Relaxed structures from a DFT study of WF6 adsorbed on hydroxylated α-Al2O3(1-102), with 4.1 terminal OH and 4.1 bridging OH per nm²

They can include metastable forms and reference structures, such as a clean host or a free molecule. Learned potentials proposed many of the starting structures, and made any amorphous part.

A slab (Al60F6H20O100W), relaxed in r2SCAN+rVV10 with the first 65 atoms held:
187
Lattice="10.7983 0 0 0.6738 11.2722 0 0 0 34" pbc="T T F"
H 9.309 0.597 5
H 5.128 2.852 5.002
H 0.938 5.106 5
H 7.551 7.364 5.001
H 3.372 9.616 5.002
O 9.184 0.006 5.743
O 5 2.26 5.744
O 0.815 4.515 5.743
O 7.428 6.771 5.744
O 3.245 9.024 5.744
H 6.199 1.309 6.363
H 2.016 3.564 6.362
H 8.631 5.818 6.363
H 4.444 8.073 6.362
H 11.059 10.328 6.363
O 6.59 0.655 7.027
O 2.405 2.909 7.026
O 9.019 5.164 7.027
O 4.834 7.418 7.027
O 0.65 9.673 7.026
O 1.938 0.255 7.116
O 8.552 2.51 7.116
O 4.368 4.764 7.116
O 10.981 7.018 7.116
O 6.796 9.273 7.116
Al 8.48 0.653 7.254
Al 4.296 2.907 7.255
Al 10.91 5.162 7.255
Al 6.725 7.416 7.255
Al 2.541 9.671 7.255
Al 1.013 1.689 7.575
Al 7.627 3.944 7.575
Al 3.443 6.198 7.575
Al 10.056 8.452 7.575
Al 5.872 10.707 7.576
O 10.252 0.896 8.113
O 4.387 1.123 8.067
O 6.068 3.151 8.114
O 0.202 3.378 8.067
O 1.883 5.405 8.114
O 6.816 5.633 8.067
O 8.497 7.659 8.114
O 2.631 7.887 8.067
O 4.312 9.914 8.114
O 9.245 10.141 8.067
Al 2.867 0.288 8.807
Al 9.481 2.543 8.807
Al 5.297 4.797 8.807
Al 1.112 7.052 8.807
Al 7.726 9.306 8.807
Al 6.195 1.466 8.877
Al 2.01 3.721 8.877
Al 8.624 5.976 8.878
Al 4.439 8.23 8.877
Al 11.053 10.484 8.877
O 7.992 1.322 9.22
O 1.819 1.793 9.235
O 3.807 3.576 9.22
O 8.433 4.047 9.235
O 10.421 5.831 9.22
O 4.249 6.301 9.235
O 6.236 8.085 9.22
O 10.862 8.556 9.235
O 2.051 10.34 9.22
O 6.678 10.811 9.236
O 10.095 2.153 10.533
O 5.907 4.412 10.546
O 1.725 6.664 10.532
O 8.338 8.913 10.538
O 4.157 11.17 10.539
O 5.495 1.731 10.562
O 1.309 3.978 10.555
O 7.92 6.226 10.558
O 3.74 8.486 10.555
O 10.349 10.737 10.556
Al 8.586 0.925 10.901
Al 1.107 2.052 10.931
Al 4.402 3.188 10.91
Al 7.715 4.314 10.93
Al 11.021 5.432 10.899
Al 3.532 6.562 10.917
Al 6.834 7.682 10.899
Al 10.148 8.825 10.928
Al 2.652 9.95 10.903
Al 5.964 11.084 10.934
O 7.098 0.093 11.629
O 1.235 0.34 11.614
O 2.915 2.345 11.622
O 7.846 2.606 11.61
O 9.529 4.605 11.631
O 3.66 4.865 11.625
O 5.34 6.862 11.645
O 10.273 7.113 11.613
O 1.159 9.11 11.626
O 6.09 9.362 11.616
Al 3.04 0.647 12.337
Al 6.351 1.79 12.343
Al 9.66 2.892 12.308
Al 2.158 4.017 12.335
Al 5.47 5.142 12.346
Al 8.79 6.269 12.341
Al 1.264 7.402 12.311
Al 4.602 8.539 12.322
Al 7.902 9.653 12.307
Al 11.212 10.784 12.337
O 4.854 0.547 12.697
O 9.45 0.97 12.672
O 0.664 2.78 12.69
O 5.262 3.247 12.718
O 7.282 5.051 12.716
O 1.081 5.489 12.677
O 3.085 7.315 12.67
O 7.694 7.722 12.678
O 9.71 9.546 12.703
O 3.522 9.983 12.694
O 2.348 0.885 14.034
O 6.969 1.375 14.015
O 8.94 3.16 13.998
O 2.755 3.616 13.988
O 9.375 5.9 14.034
O 0.617 7.657 14.032
O 7.166 9.904 13.985
O 1.009 10.387 14.014
O 4.795 5.465 14.053
O 5.193 8.092 14.069
Al 3.637 6.86 14.317
Al 5.452 0.168 14.418
Al 8.771 1.231 14.351
Al 1.308 2.373 14.435
Al 4.513 3.485 14.43
Al 7.898 4.659 14.447
Al 0.394 5.753 14.375
Al 7.044 7.938 14.362
Al 10.364 9.132 14.435
Al 2.8 10.307 14.369
O 4.716 1.79 15.123
O 0.502 4.06 15.08
O 8.812 8.32 15.148
O 2.995 8.574 15.142
O 9.554 10.807 15.107
O 10.542 1.561 15.155
O 6.42 3.781 15.215
O 2.221 6.078 15.157
O 7.083 6.283 15.179
O 4.627 10.597 15.159
Al 9.771 3.266 15.649
Al 8.003 10.012 15.62
Al 4.787 8.919 15.719
Al 5.599 5.333 15.823
Al 1.44 7.747 15.813
Al 3.208 1.036 15.939
Al 6.499 2.001 15.902
Al 2.319 4.258 15.968
Al 8.922 6.54 15.992
Al 11.275 11.058 15.961
O 6.407 0.159 16.089
O 2.137 2.441 16.095
O 4.134 4.291 16.133
O 8.834 4.692 16.133
O 11.255 9.199 16.125
O 8.358 2.039 16.212
O 10.802 6.526 16.223
O 6.605 8.768 16.168
O 2.36 11.043 16.198
O 4.596 6.99 16.302
H 7.074 8.136 16.848
H 8.748 1.387 16.877
H 0.381 5.837 16.874
H 2.572 10.457 16.936
H 5.203 3.205 17.441
O 9.943 0.426 17.494
O 1.498 4.856 17.454
O 8.224 7.288 17.463
F 2.424 7.376 17.485
F 4.309 9.02 17.495
O 3.856 0.809 17.608
O 5.761 2.41 17.571
H 5.018 1.665 17.714
F 5.754 5.578 17.71
W 4.282 7.043 18.126
H 1.353 4.217 18.153
H 7.965 6.721 18.191
H 10.428 11.087 18.207
H 3.232 1.068 18.29
F 3.671 5.539 18.922
F 5.818 7.627 18.917
F 3.504 7.949 19.54

A slab (Al60F6H20O100W), relaxed in r2SCAN+rVV10 with the first 65 atoms held:
187
Lattice="10.7983 0 0 0.6738 11.2722 0 0 0 34" pbc="T T F"
H 9.309 0.597 5
H 5.128 2.852 5.002
H 0.938 5.106 5
H 7.551 7.364 5.001
H 3.372 9.616 5.002
O 9.184 0.006 5.743
O 5 2.26 5.744
O 0.815 4.515 5.743
O 7.428 6.771 5.744
O 3.245 9.024 5.744
H 6.199 1.309 6.363
H 2.016 3.564 6.362
H 8.631 5.818 6.363
H 4.444 8.073 6.362
H 11.059 10.328 6.363
O 6.59 0.655 7.027
O 2.405 2.909 7.026
O 9.019 5.164 7.027
O 4.834 7.418 7.027
O 0.65 9.673 7.026
O 1.938 0.255 7.116
O 8.552 2.51 7.116
O 4.368 4.764 7.116
O 10.981 7.018 7.116
O 6.796 9.273 7.116
Al 8.48 0.653 7.254
Al 4.296 2.907 7.255
Al 10.91 5.162 7.255
Al 6.725 7.416 7.255
Al 2.541 9.671 7.255
Al 1.013 1.689 7.575
Al 7.627 3.944 7.575
Al 3.443 6.198 7.575
Al 10.056 8.452 7.575
Al 5.872 10.707 7.576
O 10.252 0.896 8.113
O 4.387 1.123 8.067
O 6.068 3.151 8.114
O 0.202 3.378 8.067
O 1.883 5.405 8.114
O 6.816 5.633 8.067
O 8.497 7.659 8.114
O 2.631 7.887 8.067
O 4.312 9.914 8.114
O 9.245 10.141 8.067
Al 2.867 0.288 8.807
Al 9.481 2.543 8.807
Al 5.297 4.797 8.807
Al 1.112 7.052 8.807
Al 7.726 9.306 8.807
Al 6.195 1.466 8.877
Al 2.01 3.721 8.877
Al 8.624 5.976 8.878
Al 4.439 8.23 8.877
Al 11.053 10.484 8.877
O 7.992 1.322 9.22
O 1.819 1.793 9.235
O 3.807 3.576 9.22
O 8.433 4.047 9.235
O 10.421 5.831 9.22
O 4.249 6.301 9.235
O 6.236 8.085 9.22
O 10.862 8.556 9.235
O 2.051 10.34 9.22
O 6.678 10.811 9.236
O 10.095 2.153 10.533
O 5.908 4.412 10.545
O 1.724 6.663 10.531
O 8.338 8.914 10.538
O 4.157 11.169 10.54
O 5.495 1.731 10.562
O 1.309 3.977 10.555
O 7.921 6.226 10.558
O 3.74 8.487 10.554
O 10.349 10.738 10.556
Al 8.587 0.926 10.902
Al 1.107 2.052 10.931
Al 4.402 3.187 10.91
Al 7.717 4.313 10.931
Al 11.021 5.432 10.899
Al 3.531 6.561 10.916
Al 6.835 7.682 10.899
Al 10.148 8.825 10.928
Al 2.651 9.95 10.904
Al 5.964 11.085 10.933
O 7.097 0.094 11.63
O 1.235 0.34 11.615
O 2.915 2.344 11.622
O 7.845 2.606 11.612
O 9.529 4.605 11.631
O 3.66 4.864 11.624
O 5.34 6.862 11.643
O 10.273 7.113 11.613
O 1.159 9.11 11.627
O 6.091 9.362 11.616
Al 3.039 0.647 12.339
Al 6.351 1.79 12.345
Al 9.661 2.891 12.31
Al 2.158 4.016 12.335
Al 5.471 5.142 12.344
Al 8.791 6.268 12.342
Al 1.262 7.402 12.31
Al 4.602 8.539 12.318
Al 7.902 9.655 12.307
Al 11.212 10.785 12.338
O 4.853 0.547 12.697
O 9.45 0.971 12.674
O 0.665 2.78 12.693
O 5.263 3.247 12.717
O 7.283 5.052 12.717
O 1.081 5.489 12.678
O 3.084 7.315 12.666
O 7.695 7.723 12.677
O 9.71 9.547 12.703
O 3.522 9.982 12.695
O 2.348 0.882 14.036
O 6.966 1.371 14.02
O 8.941 3.16 14
O 2.756 3.617 13.987
O 4.795 5.467 14.05
O 9.376 5.899 14.035
O 0.617 7.657 14.032
O 7.165 9.906 13.987
O 1.009 10.387 14.015
O 5.195 8.087 14.063
Al 3.631 6.854 14.309
Al 5.449 0.171 14.418
Al 8.769 1.233 14.354
Al 1.314 2.372 14.441
Al 4.511 3.486 14.429
Al 7.9 4.659 14.447
Al 0.396 5.75 14.377
Al 7.047 7.939 14.359
Al 10.365 9.134 14.435
Al 2.799 10.308 14.373
O 4.715 1.792 15.119
O 0.505 4.058 15.087
O 8.813 8.322 15.147
O 2.994 8.569 15.137
O 9.553 10.809 15.106
O 10.543 1.563 15.158
O 6.42 3.784 15.212
O 2.221 6.078 15.158
O 7.084 6.285 15.178
O 4.629 10.588 15.16
Al 8.005 10.014 15.62
Al 9.772 3.265 15.653
Al 4.785 8.904 15.703
Al 5.601 5.337 15.817
Al 1.438 7.749 15.809
Al 6.49 2.008 15.911
Al 3.209 1.035 15.958
Al 2.322 4.258 15.977
Al 8.924 6.539 15.992
Al 11.273 11.061 15.965
O 6.401 0.157 16.104
O 2.154 2.443 16.1
O 4.135 4.302 16.13
O 8.834 4.692 16.133
O 11.256 9.2 16.124
O 8.352 2.04 16.213
O 10.803 6.526 16.225
O 6.606 8.768 16.169
O 2.36 11.047 16.2
O 4.602 6.999 16.305
H 7.077 8.132 16.844
H 8.742 1.388 16.881
H 0.383 5.838 16.878
H 2.553 10.496 16.969
O 9.926 0.428 17.488
H 5.214 3.25 17.453
O 1.503 4.861 17.459
O 8.223 7.29 17.46
F 2.435 7.384 17.488
F 4.321 9.044 17.485
O 3.881 0.804 17.614
O 5.747 2.439 17.571
H 4.972 1.711 17.71
F 5.753 5.582 17.711
H 5.005 11.243 17.77
W 4.284 7.042 18.128
H 1.38 4.225 18.166
H 7.97 6.724 18.191
H 10.461 11.118 18.235
F 3.677 5.543 18.93
F 5.823 7.64 18.906
F 3.518 7.962 19.537

A slab (Al60H20O100), relaxed in r2SCAN+rVV10 with the first 65 atoms held:
180
Lattice="10.7983 0 0 0.6738 11.2722 0 0 0 30" pbc="T T F"
H 9.309 0.597 5
H 5.128 2.852 5.002
H 0.938 5.106 5
H 7.551 7.364 5.001
H 3.372 9.616 5.002
O 9.184 0.006 5.743
O 5 2.26 5.744
O 0.815 4.515 5.743
O 7.428 6.771 5.744
O 3.245 9.024 5.744
H 6.199 1.309 6.363
H 2.016 3.564 6.362
H 8.631 5.818 6.363
H 4.444 8.073 6.362
H 11.059 10.328 6.363
O 6.59 0.655 7.027
O 2.405 2.909 7.026
O 9.019 5.164 7.027
O 4.834 7.418 7.027
O 0.65 9.673 7.026
O 1.938 0.255 7.116
O 8.552 2.51 7.116
O 4.368 4.764 7.116
O 10.981 7.018 7.116
O 6.796 9.273 7.116
Al 8.48 0.653 7.254
Al 4.296 2.907 7.255
Al 10.91 5.162 7.255
Al 6.725 7.416 7.255
Al 2.541 9.671 7.255
Al 1.013 1.689 7.575
Al 7.627 3.944 7.575
Al 3.443 6.198 7.575
Al 10.056 8.452 7.575
Al 5.872 10.707 7.576
O 10.252 0.896 8.113
O 4.387 1.123 8.067
O 6.068 3.151 8.114
O 0.202 3.378 8.067
O 1.883 5.405 8.114
O 6.816 5.633 8.067
O 8.497 7.659 8.114
O 2.631 7.887 8.067
O 4.312 9.914 8.114
O 9.245 10.141 8.067
Al 2.867 0.288 8.807
Al 9.481 2.543 8.807
Al 5.297 4.797 8.807
Al 1.112 7.052 8.807
Al 7.726 9.306 8.807
Al 6.195 1.466 8.877
Al 2.01 3.721 8.877
Al 8.624 5.976 8.878
Al 4.439 8.23 8.877
Al 11.053 10.484 8.877
O 7.992 1.322 9.22
O 1.819 1.793 9.235
O 3.807 3.576 9.22
O 8.433 4.047 9.235
O 10.421 5.831 9.22
O 4.249 6.301 9.235
O 6.236 8.085 9.22
O 10.862 8.556 9.235
O 2.051 10.34 9.22
O 6.678 10.811 9.236
O 10.098 2.154 10.537
O 5.912 4.406 10.537
O 1.729 6.665 10.537
O 8.341 8.921 10.533
O 4.15 11.168 10.543
O 5.49 1.722 10.56
O 1.308 3.975 10.557
O 7.924 6.228 10.553
O 3.732 8.487 10.561
O 10.351 10.741 10.558
Al 8.588 0.929 10.903
Al 1.11 2.057 10.936
Al 4.397 3.176 10.908
Al 7.72 4.309 10.929
Al 11.023 5.432 10.898
Al 3.535 6.559 10.925
Al 6.834 7.683 10.894
Al 10.15 8.827 10.928
Al 2.648 9.956 10.908
Al 5.955 11.084 10.93
O 7.095 0.101 11.633
O 1.235 0.347 11.626
O 2.911 2.34 11.631
O 7.846 2.603 11.614
O 9.532 4.603 11.627
O 3.654 4.855 11.605
O 5.34 6.857 11.619
O 10.277 7.114 11.607
O 1.157 9.116 11.633
O 6.092 9.366 11.605
Al 6.349 1.782 12.347
Al 9.666 2.893 12.314
Al 2.163 4.018 12.344
Al 5.471 5.134 12.305
Al 8.796 6.267 12.329
Al 1.276 7.402 12.308
Al 4.592 8.54 12.311
Al 7.894 9.665 12.297
Al 11.216 10.791 12.345
Al 3.032 0.645 12.358
O 4.847 0.535 12.707
O 9.451 0.974 12.681
O 0.669 2.788 12.711
O 5.26 3.232 12.697
O 7.282 5.054 12.7
O 1.079 5.489 12.683
O 3.088 7.313 12.713
O 7.713 7.732 12.659
O 9.701 9.562 12.704
O 3.511 9.99 12.709
O 6.958 1.376 14.03
O 8.939 3.163 14.002
O 2.759 3.628 14.003
O 4.768 5.434 13.971
O 9.377 5.893 14.023
O 0.57 7.68 14.003
O 5.24 8.124 13.975
O 7.173 9.913 14.002
O 1.006 10.402 14.033
O 2.36 0.892 14.075
Al 7.064 7.954 14.322
Al 5.419 0.15 14.435
Al 8.761 1.244 14.353
Al 4.526 3.491 14.412
Al 7.89 4.666 14.437
Al 0.379 5.725 14.371
Al 3.659 6.836 14.406
Al 10.317 9.17 14.426
Al 2.814 10.315 14.408
Al 1.326 2.404 14.476
O 4.703 1.788 15.111
O 0.502 4.064 15.132
O 7.107 6.306 15.137
O 9.532 10.821 15.114
O 10.541 1.577 15.176
O 6.399 3.822 15.176
O 2.164 6.1 15.166
O 8.783 8.335 15.172
O 2.954 8.597 15.2
O 4.626 10.509 15.202
Al 4.806 8.735 15.646
Al 9.759 3.271 15.661
Al 5.515 5.49 15.671
Al 1.362 7.776 15.665
Al 7.979 10.027 15.652
Al 6.479 2.041 15.881
Al 3.202 1.054 15.984
Al 2.354 4.315 16.044
Al 8.89 6.54 16.006
Al 11.263 11.077 15.962
O 6.384 0.183 16.128
O 2.176 2.488 16.146
O 4.183 4.319 16.146
O 8.821 4.697 16.131
O 4.626 6.986 16.09
O 11.229 9.209 16.124
O 8.335 2.055 16.218
O 10.774 6.56 16.222
O 6.565 8.826 16.25
O 2.341 11.088 16.227
H 8.716 1.397 16.883
H 0.393 5.904 16.881
H 6.958 8.14 16.886
H 2.54 10.588 17.026
H 5.068 3.317 17.203
H 4.651 0.075 17.471
O 9.903 0.422 17.493
O 5.68 2.582 17.504
O 1.584 5.018 17.502
O 8.162 7.217 17.494
O 3.927 0.704 17.589
H 4.999 1.852 17.741
H 10.423 11.096 18.224
H 1.479 4.463 18.276
H 8.064 6.662 18.268
